Calculated properties

| Crystal | Space group | Theory | Volume [Å³ per atom] |
|---|---|---|---|
| Sc2GeSb2S7 | No. 164 | DFT-LDA | 21.0 |